Calculated properties

(001) SnF4 surface, reaction Sn* + 4 F* + 4 Sn(acac)2(g) → Sn vacancy + Sn(acac)4(g) + 4 SnF(acac)(g) at a top Sn atom (originally bonded to 6 F), A = 1.65 nm² per surface cell by RPBE//r2SCAN+rVV10 (remark: r2SCAN+rVV10 missed its lab check on which materials etch) → ΔE_rxn per atom removed (overall reaction) 1.35 eV
substitutional As on the N site (As_N) in freestanding monolayer h-BN by HSE (remark: such sites, shapes and spins missed their lab check) → N_↑ − N_↓ (q = +1) 1 μB, dNN(As–B), q = +1 2.02 Å, Bader charge of the As atom in charge state +1 -0.16 e, N_↑ − N_↓ (q = 0) 0.0 μB, dNN(As–B), q = 0 1.99 Å, Bader charge of the As atom in charge state 0 -0.27 e
bare W(110) surface, reaction Hf(NMe2)4 → Hf(NMe2)3* + NMe2* (Hf(NMe2)4 = tetrakis(dimethylamido)hafnium) at a full inhibitor layer of 3-hexyne (bound by hexyne → C6H9* + ½ H2; 3.4 per nm²), 1.48 nm² slab cell, gas phase at 10 Pa by transition-state theory on r2SCAN+rVV10 (remark: not checked against measurements; from a constrained structure, not a true saddle; the final products' energy is unknown; with estimated vibrations) → log₁₀ of the net reaction rate per surface site (s⁻¹) at 150 °C, side reactions ignored -41.2, log₁₀ of the net reaction rate per surface site (s⁻¹) at 250 °C, side reactions ignored -34.7, log₁₀ of the net reaction rate per surface site (s⁻¹) at 350 °C, side reactions ignored -30.2
zinc indium gallium oxide ZnInGaO4 (R3m), Y atom occupying a Zn lattice site, ordered host, 1×10²⁰ defects per cm³ in charge state +1, excluding free-carrier scattering by r2SCAN + T-matrix and Boltzmann transport (remark: this method missed its lab check on dopants that give free carriers; the real, disordered material conducts heat much less well) → ⟨τph-def⁻¹⟩ at 0.5 THz (mass difference only) 0.00068 ns⁻¹, ⟨τph-def⁻¹⟩ at 1 THz (mass difference only) 0.012 ns⁻¹, ⟨τph-def⁻¹⟩ at 1.5 THz (mass difference only) 0.075 ns⁻¹, ⟨τph-def⁻¹⟩ at 2 THz (mass difference only) 0.38 ns⁻¹, ⟨τph-def⁻¹⟩ at 3 THz (mass difference only) 5.9 ns⁻¹, ⟨τph-def⁻¹⟩ at 4 THz (mass difference only) 14 ns⁻¹
beta-Si3N4 (P63/m), Ta on Si's site, net spin 0 μB at charge +1 and 1 μB at charge 0 by HSE → mass-weighted atomic displacement between the relaxed +1 and 0 charge states 1.86 amu^½ Å, maximum ionic displacement between the +1 and 0 charge states 0.12 Å
amorphous SiO2 with 4.1 OH per nm², surface O atom (bonded to Si, and to Si of the adsorbate; 0.4 Å below the adsorbate-free surface's top heavy atom) beside the adsorbed product of the step O-H* + SiMe3Cl → O-SiMe3* + HCl, coverage 0.69 per nm² by r2SCAN ΔSCF on r2SCAN+rVV10 geometries (remark: its lab check passed, but had no case like this; one small patch, and a learned potential made the glass; the surface is metastable, as it has a lower form; the product may have lower forms) → binding energy Eb of the oxygen 1s level with respect to the vacuum level of the surface without adsorbates (calibrated to one measured line) 537.59 eV, O 1s core-level shift with respect to the substrate line -0.61 eV, ΔBE_initial(O 1s) vs. substrate peak -0.62 eV, ΔBE_final(O 1s) vs. substrate peak 0.01 eV
non-crystalline In–Ga–Zn oxide with [In]:[Ga]:[Zn] = 4:2:3, O atom (bonded to 2 In and 1 Ga; 3.11 Å from the defect) at an O vacancy holding one H (charge +1; as H on metal; the missing O was bonded to 1 In, 1 Ga and 1 Zn; nearest metals Ga at 1.9 Å, Zn at 2.3 Å, In at 2.6 Å, Zn at 3.0 Å and In at 3.5 Å) by r²SCAN (remark: not checked against measurements; a learned potential made the glass; without the cell's charged background, about 0.2 eV higher per unit of positive charge; with the core hole its sign may differ) → initial-state O 1s core-level binding energy shift relative to the O average in the defect-free film 0.29 eV, initial-state chemical shift of the O 1s XPS binding energy from the same atom's defect-free value 0.11 eV
vacancy-compensated Gd-doped ZrO2 in the antipolar Pbca structure, 6.25% Gd on cation sites, 1.56% V_O on O sites, zero stress, one Zr30Gd2O63 special quasirandom structure (SQS) by GGA-PBEsol (remark: not checked against measurements) → energy difference from the polar Pca2_1 phase, E − E(Pca2_1) -5.6 meV per formula unit